Crystal  Case  Method  Remark  Initial-state chemical shift of the In 1s binding energy from its mean in the defect-free film [eV]  Defect-induced initial-state shift in the In 1s binding energy of the same atom [eV]
amorphous InGaZnO4 cooled from the melt at 270 K/ps  In atom (bonded to 6 O; 2.89 Å from the defect) at interstitial H (charge +1; as a hydroxyl; nearest metals Ga at 2.4 Å, Zn at 2.5 Å, Zn at 2.6 Å, In at 2.9 Å and Zn at 2.9 Å)  r2SCAN  not checked against measurements; a learned potential made the glass; includes a lasting rearrangement of the glass; without the cell's charged background, about 0.2 eV higher per unit of positive charge; with the core hole its sign may differ  0.47  0.20